| compound | symmetry | case | theory | average N 1s binding energy in the initial-state approximation [eV] | initial-state ΔE_B of N 1s (max − min over sites) [eV] |
|---|---|---|---|---|---|
| ZnSc4N3 | P6_3/mmc, hexagonal | element: N | r2SCAN, initial state alone | 395.98 | 0.16 |